DFT results

compound, symmetry, system, method, remark, result, measured
hexagonal MoZrN2, P-6m2, "(11-20) surface plane, 7.5 Å thick", PBE, doubtful: it includes the strain energy of another functional's geometry, surface energy σ 1.53 J/m2, -
orthorhombic SiO2 (silicon dioxide), C222_1, "(1 1 0) surface plane, 12.9 Å thick", LDA, -, CBM depth below vacuum 4.93 eV, "SiO2 (amorphous): electron affinity = 0.9 eV (300 K, approximate)"